First-principles data

With DFT-r2SCAN, we obtain for monoclinic Ac2AgP2O in C2/m, No. 12 an average Bader charge of Ac of 2.00 e, an average Bader charge of Ag of -0.12 e, an average Bader charge of P of -1.22 e and an average Bader charge of O of -1.45 e. With DFT-r2SCAN, we obtain for tetragonal CrMnRu4Ga2 in P4/mmm, No. 123 an average Bader charge of Cr of 0.93 e, an average Bader charge of Mn of 0.73 e, an average Bader charge of Ru of -0.62 e and an average Bader charge of Ga of 0.40 e.